Computed values

Q: What does HSE06-D3(BJ)//r²SCAN+rVV10 with a ωB97M-V cluster correction give for the reaction Ge-H* + MoO2Cl2 → Ge-Cl* + MoHO2Cl (ligand's swap with surface hydrogen) on Ge(100)-(2×1)-H with singly H-terminated dimer atoms (1.28 nm² supercell) (remark: not checked against measurements)?
A: The pre-reaction adsorption energy, negative when bound is -0.63 eV, the reaction energy ΔE, separated reactants → separated products is 0.47 eV, the reaction energy excluding product desorption (separated reactants to adsorbed products) is -0.15 eV and the energy needed to release the adsorbed product into the gas phase is 0.62 eV.